{"compound": "nonpolar o-phase (Pbcn) ZrO2 (101) film with 5 layers of metal ions and vacuum on both sides", "system": "indexed on a 5.0 × 5.6 × 5.2 Å cell, bare", "method": "r²SCAN+rVV10", "remark": "not checked against measurements; the Pbcn crystal isn't quite a minimum; the film left that phase as it relaxed, and what it became depends on the search", "surface excess energy per unit area relative to the parent crystal, averaged over both sides [J m⁻²]": 1.686, "ΔE vs. bulk monoclinic (P21/c) [meV per cation]": 996.1, "magnitude of the vacuum-level offset between the two faces [eV]": 0.94}
{"compound": "a free-standing (111) film of 5 cation layers cut from rhombohedral (R3) HfO2", "system": "indexed on a 5.1 × 5.1 × 5.1 Å cell, with 1 × (OH⁻ added on the positive face and H⁺ added on the negative face) per 44 Å² cell, faces named by its polarization as cut", "method": "r²SCAN+rVV10", "remark": "not checked against measurements; the film left that phase as it relaxed, and what it became depends on the search", "surface excess energy per unit area relative to the parent crystal and gaseous H2O at 0 K, averaged over both sides [J m⁻²]": 0.794, "energy with respect to the bulk monoclinic (P21/c) phase and isolated H2O at 0 K [meV per cation]": 407.5}
{"compound": "vacuum-separated Hf0.5Zr0.5O2 (110) slab containing 6 cation planes and constructed from the tetragonal structure (space group P42/nmc)", "system": "indexed on a 3.6 × 3.6 × 5.2 Å cell, Hf and Zr in alternate planes, with 1 × (3 O replaced by 2 N) on each face per 26 Å² cell", "method": "one-shot HSE06 on r²SCAN+rVV10 orbitals and geometries", "remark": "not checked against measurements; the film left that phase as it relaxed, and what it became depends on the search", "surface excess energy per unit area, averaged over the top and bottom surfaces and referenced to the crystal and free NH3 and H2O at 0 K [J m⁻²]": 4.098, "formation energy relative to bulk monoclinic P21/c and gas-phase NH3 and H2O at 0 K [meV per cation]": 1243.9, "reaction energy per 3 O replaced by 2 N in the bare film, consuming NH3 and releasing H2O (negative if favorable) [eV]": 3.741}